C₂₈H₂₂O₂S₄ (P2₁/c, #14); r²SCAN+D3(BJ) (remark: without LO-TO splitting); highest phonon wavenumber at q = 0 (without LO–TO splitting): 3241 cm-1
YInS₃ (yttrium indium sulfide) (Cmc2₁, #36); r²SCAN+D3(BJ); computed band gap: 2.29 eV